DFT results

Compound	Case	Method	Remark	Result
Ge–H bond cleavage in the germanium cluster model Ge(GeH3)3-H by NH2O⁻ in aqueous solution	microsolvated by 3 additional H2O, c(etchant) = 1 mol/L, direct path without an adduct	ωB97M-V/SMD//B3LYP-D4	this method missed its lab check; ωB97M-V's barriers for Ge and SiGe are far above those from measured etch rates	largest free energy barrier at 25 °C measured from the reactants or any preceding minimum 122.9 kJ/mol; base-10 logarithm of the per-bond Eyring rate in s⁻¹ at 25 °C and an etchant concentration of 1 mol L⁻¹ -8.7; log_10 of the per-bond second-order Eyring rate constant (M⁻¹ s⁻¹) at 25 °C in the dilute limit -8.7
the aqueous cleavage of the Ge-Ge bond of Ge(GeH3)(OH)2-GeH3 (a cluster model of germanium) by water	1 further explicit water, in pure water, an alternative to the lowest path found, direct path with no adduct	LC-ωPBE-D3(BJ)/SMD//B3LYP-D4	this method missed its lab check; ωB97M-V's barriers for Ge and SiGe are far above those from measured etch rates	largest free energy barrier at 25 °C measured from the reactants or any preceding minimum 177.1 kJ/mol
aqueous oxidation of the Si-Si bond of Si(AsH2)(SiH3)(OH)-SiH3 (a cluster model of silicon with arsenic) by H2O2	explicit solvation by 3 extra waters, 1 molar etchant, oxidation in more than one elementary step	LC-ωPBE-D3(BJ)/SMD//B3LYP-D4	this method missed its lab check	largest free energy barrier at 25 °C measured from the reactants or any preceding minimum 110.7 kJ/mol; base-10 logarithm of the per-bond Eyring rate in s⁻¹ at 25 °C and an etchant concentration of 1 mol L⁻¹ -6.6
the aqueous cleavage of the Si-N bond of Si(NH2)2(OH)-NHSiH3 (a cluster model of silicon nitride) by water (helped by HF)	3 further explicit waters, etchant at 1 mol/L, associative path	r2SCAN-D4/SMD//B3LYP-D4	this method missed its lab check; probably overstates the barrier, as another protonated group would leave first; ωB97M-V's Si-N barriers are far below those from measured etch rates	effective activation Gibbs energy at 25 °C (maximum rise above the lowest preceding minimum, reactants and off-path minima included) 61.9 kJ/mol; base-10 logarithm of the per-bond Eyring rate in s⁻¹ at 25 °C and an etchant concentration of 1 mol L⁻¹ 1.9
the aqueous oxidation of the Si-Ge bond of Si(OH)2F-GeH3 (a cluster model of SiGe) by HO2⁻	3 further explicit waters, etchant at 1 mol/L, multistep oxidation	LC-ωPBE-D3(BJ)/SMD//B3LYP-D4	this method missed its lab check; the vibrations don't confirm a saddle; ωB97M-V's barriers for Ge and SiGe are far above those from measured etch rates	largest free energy barrier at 25 °C measured from the reactants or any preceding minimum 49.8 kJ/mol; base-10 logarithm of the per-bond Eyring rate in s⁻¹ at 25 °C and an etchant concentration of 1 mol L⁻¹ 4.1
aqueous F⁻-induced Si–Si bond cleavage in SiH3–SiH3, a cluster model for silicon	extra explicit waters: 6, etchant: 1 M, mechanism: direct (no adduct), path: alternative to the lowest found	r2SCAN-D4/SMD//B3LYP-D4	this method missed its lab check; rough, as a constrained structure stands in for a saddle	largest free energy barrier at 25 °C measured from the reactants or any preceding minimum 98.4 kJ/mol
the aqueous cleavage of the Si-N bond of Si(NH2)2-NH in the ring Si(NH2)2NH(SiH2NH) (a cluster model of silicon nitride) by HF with H3O⁺	3 further explicit waters, etchant at 1 mol/L, its parts already together, associative path	ωB97M-V/SMD//B3LYP-D4	this method missed its lab check; ωB97M-V's Si-N barriers are far below those from measured etch rates	effective activation Gibbs energy at 25 °C (maximum rise above the lowest preceding minimum, reactants and off-path minima included) 15.4 kJ/mol; log10 k (Eyring, per bond, k in s⁻¹, 25 °C, 1 M preassociated etchant) 10.1
Si–N bond cleavage by aqueous H2F3⁻ in the silicon nitride cluster model Si(NH2)F2-NHSiH3	microsolvated by 3 extra waters, 1 mol/L etchant, associative route	ωB97M-V/C-PCM//B3LYP-D4	this method missed its lab check; another path, with a much lower barrier, may be taken instead; ωB97M-V's Si-N barriers are far below those from measured etch rates	largest free energy barrier at 25 °C measured from the reactants or any preceding minimum 44.5 kJ/mol; base-10 logarithm of the per-bond Eyring rate in s⁻¹ at 25 °C and an etchant concentration of 1 mol L⁻¹ 5.0